Calculated properties

| Crystal | Case | Functional | Remark | Result |
|---|---|---|---|---|
| vacancy-compensated Ca-doped Pca2₁ Hf0.5Zr0.5O2, Ca on 3.12% of cation sites and vacancies on 1.56% of O sites | (001) layer strained biaxially by 0%, random alloy modelled by a single Zr16Hf15CaO63 SQS, no domain walls, long axis as 1 and polarization direction as 3, fluorite taken as the nonpolar reference | DFT-r2SCAN | not checked against measurements | e33 piezoelectric coefficient -1.21 C m⁻²; e31 piezoelectric coefficient -1.54 C m⁻²; e32 piezoelectric coefficient -1.59 C m⁻²; e15 piezoelectric coefficient -0.25 C m⁻²; e24 piezoelectric coefficient 0.64 C m⁻² |
| polar orthorhombic (Pca21) Hf0.5Zr0.5O2 with Sr on 6.25% of the cation sites and compensating vacancies on 3.12% of the O sites | stress-free, one quasi-random Hf15Zr15Sr2O62 cell, single domain, axis 1 the long one and 3 along the polarization as counted from fluorite | DFT-r2SCAN | not checked against measurements | e33 piezoelectric coefficient -1.29 C m⁻²; e31 piezoelectric coefficient -1.43 C m⁻²; e32 piezoelectric coefficient -1.83 C m⁻²; e15 piezoelectric coefficient -0.38 C m⁻²; e24 piezoelectric coefficient 0.52 C m⁻² |
| vacancy-compensated La-doped Pca2₁ Hf0.5Zr0.5O2, La on 12.5% of cation sites and vacancies on 3.12% of O sites | (111) layer strained biaxially by 0%, random alloy modelled by a single Hf14Zr14La4O62 SQS, no domain walls, long axis as 1 and polarization direction as 3, fluorite taken as the nonpolar reference | DFT-r2SCAN | not checked against measurements; functionals disagree widely | e33 piezoelectric coefficient -0.17 C m⁻² |
| polar orthorhombic (Pca21) ZrO2 with Y on 6.25% of the cation sites and compensating vacancies on 1.56% of the O sites, with the dopants filling adjacent cation planes in turn, normal to the polar phase's c axis | stress-free, Zr30Y2O63 cell, single domain, axis 1 the long one and 3 along the polarization as counted from fluorite | r²SCAN+rVV10 | not checked against measurements | e33 piezoelectric coefficient -0.83 C m⁻²; e31 piezoelectric coefficient -0.66 C m⁻²; e32 piezoelectric coefficient -1.78 C m⁻²; e15 piezoelectric coefficient -0.06 C m⁻²; e24 piezoelectric coefficient 0.95 C m⁻² |